Simulation summary

We ran PBEsol on neutral Pt_Nb in AuPt9Nb2 (P4/mmm) (relative to the pure elements, supercell of 24 atoms) and found that its energy of formation is 3.23 eV.